Calculated properties

HSE06 run on monoclinic Al4PAsSb2(010) surface (space group #8), 8.3 Å thick film finished: calculated E_gap = 1.6 eV